First-principles data

WN in Pm-3m, C migration by the interstitial mechanism, on the way C takes a site of N and pushes that atom out by PBEsol on rescaled r2SCAN geometries (remark: not checked against measurements; a lower path may have been missed; reaching this path from the most stable site may cost more) -> 3D migration energy barrier Em without zero-point correction 5.54 eV, migration energy Em for three-dimensional diffusion including r2SCAN ZPE 5.53 eV